PBEsol+DMFT predicts that SnNi₂Se₃ [P3̄m1, no. 164] has a highest long-lived on-site d-electron moment in the paramagnetic (PM) phase of 0.311 Bohr magnetons, a max. d-shell μ_inst of 1.091 Bohr magnetons and a m*/m_band of 1.312. PBEsol+DMFT gives gold replacing zinc (Au_{Zn}) (site 1 of 2) in CrZn₆ [I4/mmm, no. 139] (1 in every 24 substituted) a highest long-lived on-site d-electron moment in the paramagnetic (PM) phase of 1.935 Bohr magnetons and a max. d-shell μ_inst of 2.693 Bohr magnetons. PBEsol+DMFT predicts that nickel replacing chromium (Ni_{Cr}) in NaCaCrH₆ [F4̄3m, no. 216] (1 in every 4 substituted) has a highest long-lived on-site d-electron moment in the paramagnetic (PM) phase of 3.236 Bohr magnetons and a max. d-shell μ_inst of 3.420 Bohr magnetons. PBEsol+DMFT gives In substituting for Ru in RuIrCo [I4mm] (1 in 9) a highest long-lived on-site d-electron moment in the paramagnetic (PM) phase of 0.626 Bohr magnetons and a max. d-shell μ_inst of 1.625 Bohr magnetons. PBEsol+DMFT gives substitutional rhenium (Re_{Co}) in β-Co (1 in every 27 substituted) a highest long-lived on-site d-electron moment in the paramagnetic (PM) phase of 0.648 Bohr magnetons and a max. d-shell μ_inst of 1.596 Bohr magnetons. PBEsol+DMFT predicts that Pt₃Pd₅ [R3̄m, no. 166] has a highest long-lived on-site d-electron moment in the paramagnetic (PM) phase of 0.104 Bohr magnetons and a max. d-shell μ_inst of 0.748 Bohr magnetons. PBEsol+DMFT gives a neutral nitrogen antisite on the carbon site (N_{C}) in CrNbCN [R3m, no. 160] (calculated in a cell of 28 atoms) a highest long-lived on-site d-electron moment in the paramagnetic (PM) phase of 1.974 Bohr magnetons and a max. d-shell μ_inst of 2.552 Bohr magnetons. PBEsol+DMFT predicts that gallium replacing aluminum (Ga_{Al}) in V₆AlSn [Pm3̄, no. 200] (1 in every 4 substituted) has a highest long-lived on-site d-electron moment in the paramagnetic (PM) phase of 0.459 Bohr magnetons and a max. d-shell μ_inst of 1.952 Bohr magnetons.